{"formula": "tetragonal (P42/nmc) ZrO2 with Sb on 18.8% of the cation sites and compensating vacancies on 4.69% of the O sites", "case": "stress-free, one quasi-random Zr26Sb6O61 cell", "xc": "r2SCAN+rVV10", "remark": "the tetragonal cell is distorted, and is tetragonal only on average", "mean Z* of Sb [e]": 4.26, "mean Z* of Zr [e]": 5.45, "mean Z* of O [e]": -2.74}